Simulation summary

| crystal | symmetry | system | method | softest optical mode frequency at q = 0 (negative if unstable) [1/cm] |
|---|---|---|---|---|
| orthorhombic tridymite (silicon dioxide) | C2221, no. 20 | +0.5% equibiaxial strain in (001) | DFT (PBEsol) | 42.55 |
| Ru2Al3 | I4/mmm, no. 139 | uniaxial strain ∥ [100]: +2%, transverse dimensions constant | DFT (r2SCAN) | 142.4 |
| AgCuIn | I4mm, no. 107 | -3% equibiaxial strain in (100) | DFT (PBEsol) | 110.2 |
| B3 zinc(II) oxide | - | [001] axis strained uniaxially by +2.4% | PET-OMAD-S (machine-learned potential) | 371.6 |